{"formula": "LiFeAs", "sg": "P4/nmm, #129", "case": "(100) slab, slab thickness = 5.7 Å", "xc": "r2SCAN meta-GGA", "total magnetic moment per atom [Bohr magnetons per atom]": 0.9}
{"formula": "Mn₂SbBi", "sg": "P-6m2, #187", "case": "(11-20) slab, slab thickness = 8.4 Å", "xc": "DFT (PBE)", "total magnetic moment per atom [Bohr magnetons per atom]": 1.8}
{"formula": "MgFeF₄", "sg": "Cmmm, #65", "case": "(100) slab, slab thickness = 6.7 Å", "xc": "DFT (PBEsol)", "total magnetic moment per atom [Bohr magnetons per atom]": 0.7}
{"formula": "FeO", "sg": "P4₂/mmc, #131", "xc": "DFT (PBEsol)", "remark": "not the ground state", "total magnetic moment per atom [Bohr magnetons per atom]": 1.1}